Computed values

r2SCAN predicts that decohesion at a (100) layer of manganese atoms substituting for titanium in titanium mononitride (space group Fm-3m, cubic) (areal density of Mn 2.79 per nm² (1 every 4 planar primitive cells), neutral cell, cut across a 2.12 Å interlayer gap, mixed Ti/N termination on each face) (remark: not checked against measurements) has a change in the rigid work of separation per Mn atom (from the pure crystal's) of -0.61 eV, a peak traction (in rigid separation) of 29.2 GPa and a relative change in the peak traction (from the pure crystal's) of -8.9 %. r2SCAN+rVV10 on r2SCAN geometries predicts that cleavage through a sheet of Mn on Rh sites in the (111) plane of Rh (space group Fm-3m) (4.0 Mn per nm² or 1 per 4 primitive cells of the plane, neutral cell, cut between atomic planes 2.19 Å apart) (remark: not checked against measurements; r2SCAN probably overstates the clean faces' magnetism) has a change in the rigid work of separation per Mn atom (from the pure crystal's) of -0.20 eV, a peak traction (in rigid separation, estimated at r2SCAN's peak opening) of 35.3 GPa and a relative change in the peak traction (from the pure crystal's, estimated at r2SCAN's peak opening) of -4.8 %.